First-principles data

Calculations on MnTiHfMg3N6 [C2] with HSE06 (remark: doubtful: it includes the strain energy of another functional's geometry) yield a mixing energy relative to Mg3HfTi2N6 and Mg3HfMn2N6 in the C2/m structure of 7.380 meV/atom.